CuCr2S4 (space group I41/amd), +1% biaxial strain in the (001) plane
functional: DFT-PBEsol
average DOS within approximately ±0.4 eV of the Fermi level: 0.437 states/eV per atom
electron spin polarization in an energy window around EF: 80.32 %
maximum local spin moment: 2.639 μ_B
E_strained − E_unstrained: 1.401 meV atom⁻¹
mean biaxial stress (tension positive): 1.510 GPa

cubic Ba2LuRuO6 (space group #225), started as R-3
functional: DFT-PBEsol
remark: not the ground state
total magnetic moment per atom: 0.29 μB/atom